Computed values

At the r2SCAN on HSE06 geometries level, iridium incorporated on the aluminum sublattice (Ir_Al) in alpha-alumina [R-3c] (charge +3, spin 3/2, about C3 symmetry, nucleus: O with 4 Al at 1.84 to 2.03 Å, 3.49 Å from the atom with the most spin, mean of 3 alike) shows a CQ(¹⁷O) of 1.88 MHz and a local spin population from Voronoi analysis of 0.026 electrons.

At the r2SCAN on HSE06 geometries level, a defect pair of carbon incorporated on the oxygen sublattice and germanium incorporated on the zirconium sublattice (C_O–Ge_Zr) in monoclinic zirconia [P21/c] (charge +1, spin 1/2, on the O site with 4 Zr at a mean 2.21 Å, about C1 symmetry, nucleus: O with 3 Zr at 2.09 to 2.22 Å, 2.83 Å from the atom with the most spin) (remark: this charge is never the stable one) shows a CQ(¹⁷O) of 0.84 MHz and a local spin population from Voronoi analysis of 0.009 electrons.

According to r2SCAN on HSE06 geometries, a defect pair of magnesium incorporated on the hafnium sublattice and magnesium incorporated on the hafnium sublattice (Mg_Hf–Mg_Hf) in HfO2 (hafnium oxide) [Pca21] (charge -1, spin 1/2, about C1 symmetry, nucleus: O with 1 O at 1.33 Å, 1 Mg at 2.06 Å and 1 Hf at 2.30 Å, with the most spin) (remark: this charge is never the stable one; the electron may be partly the host's own; the sign means little, as η is near 1) has a CQ(¹⁷O) of 13.3 MHz.

According to r2SCAN on HSE06 geometries, Ga on Ti's site next to interstitial H in rutile TiO2 [P42/mnm] (charge -1, spin 1/2, about C1 symmetry, nucleus: O with 3 Ti at 1.87 to 2.04 Å, 2.04 Å from the atom with the most spin) (remark: the sign means little, as η is near 1) has a CQ(¹⁷O) of 1.18 MHz.